crystal, space group, theory, remark, hole conductivity effective mass (directional harmonic mean) [m_e]
InMgO6ScSi, #146, mBJ, doubtful, 2.224